Simulation summary

formula & case & theory & solute-to-nearest-Ni distance for the Zn solute [Å] & solute-to-nearest-Al distance for the Zn solute [Å] & q$_{Bader}$ of the Zn solute [e] & zinc solute atomic volume from Voronoi analysis [Å^3] \\
\hline
Zn substituting for Al at the Σ3 (112)[1-10] symmetric tilt grain boundary in CsCl-type NiAl & most stable site, one solute atom per 0.80 nm² & r2SCAN & 2.46 & 2.54 & -0.02 & 12.2 \\